HSE06 hybrid DFT run on MgInF5 (C2/c) finished: calculated E_gap = 7.07 eV
r2SCAN meta-GGA run on ordered W0.8Mo0.2 (I4/mmm), (215)-oriented surface finished: work function φ = 4.25 eV
r2SCAN meta-GGA run on CsB4C2N3 (C2/c) finished: density ρ = 2.61 g cm⁻³, energy relative to the most stable decomposition products = -46 meV/atom
r2SCAN meta-GGA run on SrNd2Os3Si9 (Cm), neutral v_{Nd} defect, under neodymium-rich conditions finished: energy of formation = 5.29 eV
r²SCAN+rVV10 run on Sr10Sb2Te7 (Cmcm) finished: E_f = -1.79 eV atom⁻¹
the study of doping limits (r²SCAN, against HSE06's band edges) run on olivine-type Ca2SiS4 finished: n-type dopability limit below the conduction-band minimum (CBM) = 0.97 eV, p-type Fermi-level pinning energy above the valence-band maximum = 0.18 eV
r2SCAN meta-GGA run on NbCo2Zn (Fm-3m) finished: density ρ = 8.82 g cm⁻³, energy relative to the most stable decomposition products = -63 meV/atom, cohesive energy = 4.52 eV atom⁻¹, density of states at the Fermi energy = 0.30 per eV per atom
GGA-PBEsol run on ErSnTe (P4/nmm) finished: density ρ = 8.70 g cm⁻³, energy relative to the most stable decomposition products = -1 meV/atom, density of states at the Fermi energy = 0.48 per eV per atom
r2SCAN meta-GGA run on Ti2Mo4CoAl (R-3m) finished: mean energy for a set of vacant lattice sites = 2.36 eV
HSE06 hybrid DFT run on AgSc15O16(SeO3)8 (P1) finished: calculated energy gap including spin-orbit interaction = 2.69 eV
r2SCAN meta-GGA run on Nb4MoSi3 (I4/mcm) finished: total magnetic moment per atom = 0.00 μB/atom
r2SCAN meta-GGA run on PdBi3 (R-3m), no spin finished: atomic volume = 29.2 A^3/atom
r2SCAN meta-GGA run on NaNb9C6S6 (P-31m), (0001) surface finished: work function φ = 2.96 eV
r2SCAN meta-GGA run on YPO4 (P21/c) finished: shear elastic modulus = 66 GPa, Young modulus = 171 GPa
RPA, on RPBE's structures run on CaPd2Si2 (I4/mmm), (112)-oriented surface, sites: 2 finished: adsorption energy ΔE_ads of H at the random-phase approximation (RPA) level = -0.44 eV, RPA adsorption energy of CO = -0.34 eV, E_ads(H) − E_ads(CO) (RPA) = -0.09 eV
r2SCAN meta-GGA run on ordered K0.25Na0.75BeSb (P-3m1) finished: atomic volume = 24.1 A^3/atom
r²SCAN+D4 run on Bi3Sb2I5F10 (P-1) finished: E_f = -1.83 eV atom⁻¹
r2SCAN meta-GGA run on Zn7In2As2Se7 (F222) finished: atomic volume = 24.1 A^3/atom
r2SCAN meta-GGA run on YZrAsS (P4/nmm) finished: shear elastic modulus = 53 GPa, Young modulus = 137 GPa
r2SCAN meta-GGA run on Y3O2 (P6_3/mmc) finished: density ρ = 4.51 g cm⁻³, cohesive energy = 6.11 eV atom⁻¹, density of states at the Fermi energy = 0.272 per eV per atom
RPBE run on GaZr4P2Te4 (Pmma), (100) surface finished: adsorption energy of atomic oxygen at the GGA-RPBE level = 1.55 eV
r2SCAN meta-GGA run on ErScNi (P-62m) finished: density ρ = 7.31 g cm⁻³, energy relative to the most stable decomposition products = 23 meV/atom, density of states at the Fermi energy = 0.99 per eV per atom
r2SCAN meta-GGA run on K2HgTe (P4/mmm) finished: atomic volume = 35.7 A^3/atom
r²SCAN+U run on HfV11O30 (Pm) finished: E_f = -2.33 eV atom⁻¹